Q: What does r2SCAN+D3(BJ) give for simple cubic Sn (remark: doubtful)?
A: The average DOS within approximately ±0.2 eV of the Fermi level is 0.536 states/eV per atom.

Q: What does DFT-PBEsol give for WReO6 (P4/mmm) (-3% biaxial strain in the (110) plane)?
A: The average DOS within approximately ±0.2 eV of the Fermi level is 0.158 states/eV per atom.

Task: estimate the PBE+D3(BJ) result for orthorhombic Ag2CuBi (#25).
Answer: average DOS within approximately ±0.2 eV of the Fermi level 0.381 states/eV per atom

Q: What does DFT-r2SCAN give for CoPtPd2Ni4 (P4mm)?
A: The average DOS within approximately ±0.2 eV of the Fermi level is 0.797 states/eV per atom, the spin polarization ratio near the Fermi energy is -61.74 % and the largest on-site spin moment is 2.175 μ_B.

Q: What does DFT-r2SCAN give for CsCl-type MnRh ((001) biaxial strain, ε = +2%)?
A: The average DOS within approximately ±0.2 eV of the Fermi level is 0.907 states/eV per atom, the spin polarization ratio near the Fermi energy is 63.27 %, the largest on-site spin moment is 3.707 μ_B, the strain energy is 8.886 meV/atom and the avg. in-plane stress (+ = tension) is 4.602 GPa.
In experiments on unstrained MnRh (tetragonal CuAu (L1_0) type, P4/mmm), the ordered moment is 2.3 μB (for Mn, 77 K, neutron diffraction).

Q: What does GFN1-xTB (tight binding) give for Si (Pm-3m) (at 5 GPa)?
A: The average DOS within approximately ±0.2 eV of the Fermi level is 0.605 states/eV per atom and the mean magnitude of the group velocity on the Fermi surface is 8.255 10⁵ m/s.

Q: What does AM05 give for La2Ag4PbGa (R-3m) (+5.4% shear strain between [1-100] and [0001])?
A: The average DOS within approximately ±0.2 eV of the Fermi level is 0.276 states/eV per atom.

Task: estimate the rev-vdW-DF2 result for orthorhombic FeNiB2 (#31) ((001) biaxial strain, ε = +2%) (remark: doubtful).
Answer: average DOS within approximately ±0.2 eV of the Fermi level 0.280 states/eV per atom

Task: estimate the revPBE result for Mn3PtPdNi (Pmm2) (remark: not the ground state).
Answer: average DOS within approximately ±0.2 eV of the Fermi level 0.457 states/eV per atom, spin polarization ratio near the Fermi energy -34.27 % and largest on-site spin moment 3.930 μ_B

Q: What does DFT-r2SCAN give for rhombohedral ordered Sn0.125Ge0.75Si0.125 (#160) (+2% (11-20) biaxial strain, out-of-plane dimension fixed)?
A: The average DOS within approximately ±0.2 eV of the Fermi level is 0.018 states/eV per atom.

Task: estimate the DFT-PBEsol result for cubic Ni2ReSn (#225).
Answer: average DOS within approximately ±0.2 eV of the Fermi level 1.117 states/eV per atom, mean magnitude of the group velocity on the Fermi surface 2.211 10⁵ m/s, spin polarization ratio near the Fermi energy -12.90 % and largest on-site spin moment 0.691 μ_B

Q: What does DFT-PBE give for rhombohedral TiScO3 (#161) (in the TiInO3 lattice)?
A: The average DOS within approximately ±0.2 eV of the Fermi level is 0.253 states/eV per atom, the spin polarization ratio near the Fermi energy is 73.86 % and the largest on-site spin moment is 0.748 μ_B.

Q: What does DFT-PBEsol give for rhombohedral PdAu (#166)?
A: The average DOS within approximately ±0.2 eV of the Fermi level is 0.648 states/eV per atom and the mean magnitude of the group velocity on the Fermi surface is 5.171 10⁵ m/s.

Task: estimate the SCAN result for monoclinic ordered Zr0.4Ti0.6N (#12) (at 3 GPa).
Answer: average DOS within approximately ±0.2 eV of the Fermi level 0.397 states/eV per atom

Task: estimate the DFT (LDA) result for hexagonal TiNbAlC (#187) ((0001) biaxial strain, ε = +1.6%).
Answer: average DOS within approximately ±0.2 eV of the Fermi level 0.360 states/eV per atom, strain energy 7.730 meV/atom and avg. in-plane stress (+ = tension) 5.445 GPa

Task: estimate the WC result for Cu2NiIn (F-43m).
Answer: average DOS within approximately ±0.2 eV of the Fermi level 0.416 states/eV per atom and mean magnitude of the group velocity on the Fermi surface 8.280 10⁵ m/s